Computed values

Crystal & System & Theory & Remark & ΔE$_B$(N 1s) referenced to the average line position inside the a-Si$_3$N$_4$ layer without the defect [eV] \\
\hline
SiO$_2$ with an underlying Si$_3$N$_4$ layer & N atom (bonded to 3 Si at 1.67 to 1.84 Å; 1.8 Å from the defect's centre; 1.8 Å into the amorphous Si3N4 from the interface) at a Si dangling bond (backed by two N and one O) (charge 0; spin moment 1 μB; 0.7 Å into the amorphous Si3N4 from the interface) in a stack & r2SCAN ΔSCF on HSE06 geometries & atoms' shifts narrowly missed their lab check; one small model of the interface; the mean of any spin-split line & 0.13 \\